Computed values

rock-salt CaO with 4 Zn for Ca in 16 formula units, one quasi-random cell, stress-free | r2SCAN+rVV10 (remark: not checked against measurements) | energy with respect to 0.75 rock-salt CaO + 0.25 wurtzite ZnO 137.0 meV per formula unit